Simulation summary

K2ZnSe2 (010) surface (space group Ibam) | r²SCAN+rVV10 | ionization potential: 3.99 eV
Cd2Si2SbAs3 (space group Pc) | r²SCAN+rVV10 | shear modulus μ: 31 GPa | Young's modulus (Y): 81 GPa